First-principles data

With rev-vdW-DF2//r2SCAN+rVV10, we obtain for the reaction O(surface) + 2 HBr(g) → 2 Br(surface) + H2O(g) on initially bare rutile SnO2(110), after replacing 0.8 O per nm² by 2 Br each (1.29 nm² cell) (remark: not checked against measurements; sensitive to the slab's thickness) a mean energy change of the reaction on going from zero to this coverage of -2.22 eV.